DFT results

[r2SCAN+rVV10] B2H6-adsorbed hydroxylated m-HfO2 (-111) surface, 2.3 bridging and 2.3 terminal OH groups/nm², coverage 0.76 per nm², intact (remark: at best metastable, as a reacted form is lower in r2SCAN+rVV10): d_min(H_ads-Hf_surf) = 2.35 Å, maximum adsorption-induced B–H bond length change = 0.020 Å